Calculated properties

1. Ba8AuIn2 (C2/m): vdW-DF2 calculated band-gap energy 0.00 eV
2. Bi$_3$Ti$_4$Sb (R3): LDA calculated band-gap energy 0.00 eV
3. Ni$_2$ZrMg (Fm-3m), (110) surface plane, 4.4 Å film: HSE06 calculated band-gap energy 0.00 eV
4. Li2MgSnSe4 (Pc): PBE0 calculated band-gap energy 3.56 eV [experiment: Li2MgSnSe4 (orthorhombic): band gap 2.62 eV]
5. VAg$_2$LiS$_3$Se (Cm): HSEsol calculated band-gap energy 1.55 eV
6. Ag2HgGeSSe3 (Cm), (010) surface, 12.4 Å film: HISS calculated band-gap energy 1.90 eV
7. Te (Pm-3m), (111) surface plane, 9.1 Å film: HSE06 calculated band-gap energy 0.00 eV [experiment: bulk Te (helical chains): band gap 0.33 eV]
8. In$_3$MgCa$_4$ (R-3m): LDA calculated band-gap energy 0.00 eV
9. MnGeS$_4$ (C2/m), atomically thin sheet, 1 layer: rVV10 calculated band-gap energy 0.00 eV
10. GaCl$_3$, atomically thin sheet: HSE06 (remark: doubtful: two programs disagree under PBEsol) calculated band-gap energy 5.53 eV
11. BaSbAsP (Cm): PBEsol calculated band-gap energy 0.00 eV
12. Al$_5$CuRu$_4$ (P4/mmm), (101) surface plane, 11.8 Å film: PBEsol calculated band-gap energy 0.00 eV
13. Au$_2$MgSrGe$_2$ (P-3m1), (11-20) surface plane, 11.1 Å film: r²SCAN calculated band-gap energy 0.00 eV
14. Ti4SnC2Se (P-6m2), (11-20) surface, 6.4 Å film: r2SCAN+rVV10 calculated band-gap energy 0.00 eV
15. Cr$_2$FeSe$_4$ (C2/m): HSE12 calculated band-gap energy 1.00 eV
16. V2Co2Zn (P4/mbm), (100) surface, 10.1 Å film: LDA calculated band-gap energy 0.00 eV
17. NbTi$_2$CN$_2$ (I4/mmm): HSE06 calculated band-gap energy 0.00 eV
18. CsO$_4$Br (I4$_1$/amd), (001) surface plane, 18.5 Å film: HSE12s calculated band-gap energy 6.27 eV
19. Ag4In4Te7Se (P1): LDA calculated band-gap energy 0.00 eV
20. CdZn4S4Se (I-4m2): HISS calculated band-gap energy 3.15 eV
21. Tl2HSBr (P21/m), (100) surface, 6.0 Å film: HSEsol calculated band-gap energy 2.92 eV
22. Au$_4$HfSc, film with its surfaces parallel to the (010) planes, about 9 Å thick ({100} on the underlying tetragonal axes), with Pt for the outermost Au: HSE06 calculated band-gap energy 0.00 eV
23. InZnAsSe (R3m), (11-20) surface plane, 16.7 Å film: HSE06 calculated band-gap energy 1.54 eV
24. Ga$_6$Hf$_{10}$N (P-31m), (10-11) surface plane, 8.7 Å film: HSE06 calculated band-gap energy 0.00 eV
25. IrLaGe$_2$, film with its surfaces parallel to the (001) planes, about 9 Å thick, with Ni for the outermost Ir: HSE06 calculated band-gap energy 0.00 eV
26. Mo$_5$Ta (P-3m1), (11-20) surface plane, 6.7 Å film: HSE06 calculated band-gap energy 0.00 eV
27. Ni$_2$ScP$_2$ (I4/mmm), (100) surface plane, 5.6 Å film: r2SCAN+rVV10 calculated band-gap energy 0.00 eV
28. Pd5O8 (F-43m): r²SCAN calculated band-gap energy 0.31 eV
29. BiZnSrF (P4/nmm): HISS calculated band-gap energy 0.65 eV
30. Ti$_2$ScN$_2$ (Immm), (010) surface plane, 6.2 Å film: PBEsol+DMFT calculated band-gap energy 0.00 eV
31. CaZn3Ge2 (C2/m): HSE12s calculated band-gap energy 0.00 eV
32. Rb2MgHF3 (Immm), (100) surface, 4.0 Å film: HSE06 calculated band-gap energy 4.60 eV